Within r2SCAN and r2SCAN+rVV10, Ge₂Se₃S (No. 8) (remark: signs depend on the cell's orientation) is found to have an ionic part of the EO coefficient r33 of -0.36 pm/V, an ionic part of the EO coefficient r11 of 0.06 pm/V, an ionic part of the EO coefficient r42 of -0.11 pm/V, an ionic part of the EO coefficient r31 of -0.36 pm/V, an ionic part of the EO coefficient r23 of -0.04 pm/V and an ionic part of the EO coefficient r51 of -0.11 pm/V.
Within r2SCAN, MgCd2O3 (Cc) (remark: signs depend on the cell's orientation) is found to have an ionic part of the EO coefficient r33 of -0.65 pm/V, an ionic part of the EO coefficient r62 of 0.12 pm/V, an ionic part of the EO coefficient r21 of 0.00 pm/V, an ionic part of the EO coefficient r11 of -0.30 pm/V, an ionic part of the EO coefficient r51 of 0.01 pm/V and an ionic part of the EO coefficient r13 of 0.03 pm/V.